Computed values

| compound | symmetry | theory | remark | energy of formation [eV per atom] |
|---|---|---|---|---|
| CoAlCu2 | P4mm | SCAN | doubtful: it includes the strain energy of another functional's geometry | -0.18 |